First-principles data

## NaKRbSb(10$\bar{1}$0) surface (P$\bar{3}$m1), slab thickness = 14.6 Å
HSE06 results
ionization energy: 2.37 eV

## VYbO$_{4}$ (I4$_{1}$/amd)
r²SCAN results
total magnetic moment per atom: 0.17 μ_B/atom

## Cr$_{4}$Mo(101) surface (I4/m), slab thickness = 10.6 Å
BEEF-vdW results
remark: doubtful: it includes the strain energy of another functional's geometry
surface energy γ: 3.38 J/m^2

## NiAs-type TiSe, point defect Pd$_{\mathrm{Ti}}$, on 1 of 18 sublattice sites
AM05 results
density of states within about 0.4 eV of the Fermi energy: 0.762 states/eV per atom

## CsSnS3, (110) film, about 7 Å thick, with Te for the outermost S
PBEsol results
average nearest-neighbor distance ⟨d$_{NN}$⟩: 2.571 angstrom
separation of the outermost nuclei along the surface normal: 7.107 angstrom
nearest-neighbor distance between a substituted site and the rest of the film: 2.734 angstrom

## LaBa$_{3}$O$_{4}$(100) surface (I4/mmm), slab thickness = 8.0 Å
r2SCAN+D4 results
density of states within about 0.2 eV of the Fermi energy: 0.436 states/eV per atom

## MgScGa (Pnma), (001) surface, 12.5 Å film
r²SCAN results
calculated energy band gap: 0.00 eV

## ZnPtRhSc(110) surface (F$\bar{4}$3m), slab thickness = 6.6 Å
r²SCAN results
calculated energy band gap: 0.00 eV

## In$_{6}$As$_{5}$Sb (P$\bar{1}$), point defect Ge$_{\mathrm{As}}$ (site 2 of 3), on 1 of 10 sublattice sites
r2SCAN+D3(BJ) results
substitution energy E$_{sub}$: 0.94 eV

## FrK2CrO4 (I-42m), (100) surface, 15.9 Å film
HSE06 results
ionization energy: 4.18 eV

## ZrTe$_{2}$ (P6$_{3}$mc), 2D form, layer number N = 1
HSE12s results
density of states within about 0.2 eV of the Fermi energy: 0.162 states/eV per atom

## gamma-H$_{2}$CdO$_{2}$, point defect Zn$_{\mathrm{Cd}}$, on 1 of 6 sublattice sites
MACE-MPA-0 (machine-learned potential) results
substitution energy E$_{sub}$: -0.34 eV

## Y2PTe (P63/mmc)
PBEsol results
density of states within about 0.2 eV of the Fermi energy: 0.428 states/eV per atom
G$_{H}$: 52.05 GPa
isotropic Young's modulus in the Voigt–Reuss–Hill (VRH) scheme: 128.3 GPa
elastic stiffness coefficient c$_{11}$: 133.1 GPa
elastic stiffness coefficient c$_{12}$: 45.83 GPa
elastic stiffness coefficient c$_{13}$: 55.49 GPa

## Ca5Zn2Sb (Fmmm), neutral Ca vacancy (14-fold site), 32-atom cell, from the pure elements
PET-OMat-S (machine-learned potential) results
E$_{f}$: 0.76 eV

## BiLuO$_{4}$ (P2/c)
PBEsol results
average volume per atom: 12.5 A^3/atom

## AlCuSeTe(010) surface (Cc), slab thickness = 12.2 Å
WC results
calculated minimum direct band gap: 1.604 eV

## CdMgRb$_{2}$F$_{6}$(110) surface (Fm$\bar{3}$m), slab thickness = 9.0 Å
HSE06 results
ionization energy: 8.37 eV

## VTi$_{2}$C$_{3}$(100) surface (I4/mmm), slab thickness = 9.0 Å
PBEsol results
WF: 4.10 eV

## Al$_{2}$InAsSb$_{2}$(100) surface (Imm2), slab thickness = 10.8 Å
PBEsol+D3 results
ionization energy: 4.91 eV

## Al$_{4}$TaTi (Cmcm)
r²SCAN results
density of states within about 0.4 eV of the Fermi energy: 0.404 states/eV per atom

## AlSeI (C2/m), point defect Te$_{\mathrm{I}}$, on 1 of 12 sublattice sites
r2SCAN+D3(BJ) results
total spin magnetic moment of the cell: 1 μ_B
maximum local spin moment: 0.403 μ_B

## Ni$_{3}$PdCo(010) surface (Cm), slab thickness = 7.6 Å
HISS results
total magnetic moment per atom: 1.04 μ_B/atom

## ordered Hf$_{0.5}$Ti$_{0.5}$C, slab cut parallel to the (100) plane, thickness ≈ 10 Å, indexed as {110} in the underlying cubic cell, Mo substituted for the outermost Ti
HSE06 results
density of states within about 0.2 eV of the Fermi energy: 0.297 states/eV per atom

## La2Zn4SnGe3 (C222)
optPBE-vdW results
density of states within about 0.4 eV of the Fermi energy: 0.420 states/eV per atom